{"formula": "ordered Zr0.5Ti1.5Te2P", "case": "two-dimensional (2D) nanosheet, +4.5% equibiaxial in-plane strain", "xc": "PW91", "work function [eV]": 5.10}
{"formula": "NbSSe", "case": "two-dimensional (2D) nanosheet", "xc": "r2SCAN", "remark": "doubtful", "work function [eV]": 5.94}
{"formula": "SnZrSe4", "case": "two-dimensional (2D) nanosheet, +0.8% equibiaxial in-plane strain", "xc": "PBEsol", "work function [eV]": 5.79}
{"formula": "PtZrSe3Te", "case": "two-dimensional (2D) nanosheet", "xc": "PBE", "remark": "doubtful", "work function [eV]": 4.51}
{"formula": "SnCuO2", "case": "two-dimensional (2D) nanosheet, uniaxial strain ε_xx = -1%, x ∥ shortest lattice vector", "xc": "r2SCAN", "remark": "doubtful", "work function [eV]": 5.25}
{"formula": "SnZrTe4", "case": "two-dimensional (2D) nanosheet", "xc": "PBE", "work function [eV]": 5.25}
{"formula": "tantalum(IV) selenide", "case": "two-dimensional (2D) nanosheet", "xc": "r2SCAN", "work function [eV]": 4.72}
{"formula": "ReMoTe4", "case": "two-dimensional (2D) nanosheet", "xc": "LDA", "work function [eV]": 4.67}
{"formula": "NbWS2Se2", "case": "sheet", "xc": "r2SCAN+rVV10", "work function [eV]": 5.82}
{"formula": "ZrSeTe", "case": "sheet, -1% biaxial strain in its plane", "xc": "PBE", "work function [eV]": 4.92}
{"formula": "tungsten(IV) sulfide", "case": "two-dimensional (2D) nanosheet, +1% equibiaxial in-plane strain", "xc": "r2SCAN", "work function [eV]": 5.93}
{"formula": "GeSb2Se4", "case": "two-dimensional (2D) nanosheet, +1.5% equibiaxial in-plane strain", "xc": "rVV10", "remark": "doubtful", "work function [eV]": 5.81}